Simulation summary

crystal & symmetry & case & functional & remark & result \\
\hline
Sb-doped anatase TiO$_{2}$ (I41/amd) with 6.25% of the Ti sites substituted (1.8×10²¹ cm⁻³) & - & periodic array of neutral dopants, at the undoped r2SCAN lattice, no spin-orbit coupling & r²SCAN & the same calculation in HSE06 missed its lab check & optical effective mass of the electrons 1.14 m_e; unscreened plasma energy 1.49 eV \\
non-crystalline In–Ga–Zn oxide with [In]:[Ga]:[Zn] = 3:2:1 & - & Zn atom (bonded to 4 O; 3.31 Å from the defect) at an O vacancy (charge 0; the missing O was bonded to 1 In, 2 Ga and 1 Zn; nearest metals In at 1.6 Å, Ga at 1.6 Å, Ga at 2.7 Å, Zn at 3.1 Å and Ga at 3.2 Å) & r²SCAN & such values missed their lab check; a learned potential made the glass; the structure isn't a minimum in HSE06 & quadrupole coupling C_Q of ⁶⁷Zn 25.9 MHz; field-gradient asymmetry η 0.51 \\
loss of one H atom from adsorbed CH$_{3}$CH$_{2}$OH to the Ir(111) surface, leaving CH$_{3}$CHOH* and H*, at a PF$_{3}$ precoverage of 2.9 per nm² & - & 1.03 nm² cell & harmonic transition-state theory on optB88-vdW//rev-vdW-DF2 & the same calculation in rev-vdW-DF2 missed its lab check on clean surfaces' barriers; any barrier to entering the layer is left out & log10 of the reaction probability per collision from the gas (300 °C, if the layer doesn't block it) -1.4 \\
bcc Mo Σ5 (310)[001] symmetrical tilt grain boundary with Cr impurity & - & one solute atom per 0.78 nm² & GGA-PBEsol & only its sign in r2SCAN was checked against measurements & Rice-Wang change in the work of separation per solute atom (negative if embrittling) (solute at its most stable site on either fracture surface) 0.09 eV \\
Ga$_{2}$O$_{3}$ (amorphous) & - & O atom (neighbours Ga at 1.86 Å (which has 5 O), Ga at 1.92 Å (6 O), Ga at 1.95 Å (5 O)), defect-free, quenched sample 7 & HSE06 ΔSCF on r²SCAN geometries & not checked against measurements; a learned potential made the glass & core-level O 1s binding-energy shift (relative to its element's mean in the defect-free film) -1.02 eV \\
cubic carbon (C) & Fd$\bar{3}$m & Al dopant at an C lattice site, 1/2⟨110⟩{001} Lomer edge dislocation,, Burgers vector 1/2⟨110⟩, line along ⟨110⟩, glide plane (001), core structure: 5/7 ring, one defect per 10.1 Å of line & HSE06 on r²SCAN geometries & the same calculation in r2SCAN missed its lab check in Si; the crystal between the cell's cores is strongly sheared & binding energy to the dislocation (positive if they attract, Fermi level 0.03 eV above the valence band) 6.13 eV; binding energy to the dislocation (positive if they attract, Fermi level 4.49 eV above the valence band) 6.09 eV \\
wurtzite aluminium nitride & P6$_{3}$mc & palladium at the aluminum position, net spin 2 μB at charge +1 and 3 μB at charge 0 & DD-r²SCAN & - & mass-weighted displacement ΔQ between the charge states (+1/0) 1.69 amu^½ Å; largest displacement of an atom between the charge states (+1/0) 0.21 Å \\
monoclinic zirconium oxide & - & scandium–vacancy defect pair (Sc$_{\mathrm{Zr}}$–V$_{\mathrm{O}}$), charge +2, spin 1/2, on the O site with 3 Zr at a mean 2.09 Å, about C1 symmetry, nucleus: Sc with 6 O at 2.04 to 2.17 Å, part of the defect, 2.17 Å from the atom with the most spin & r²SCAN on HSE06 geometries & - & net spin on the atom (in its Voronoi cell) -0.011 electrons \\